Calculated properties

| compound | space group | system | theory | result |
|---|---|---|---|---|
| trigonal MnNiSe2 (10-11) surface | P-3m1 | terminated by half a layer of Ni, with Se beneath | DFT-r2SCAN | vacuum work function 4.97 eV |
| cubic PtFe4W (110) surface | F-43m | terminated by half a layer of Fe, with WFe2Pt beneath | DFT-r2SCAN | surface relaxation Δz of the outer Fe atoms (relative to the slab center, outward positive) -0.06 Å |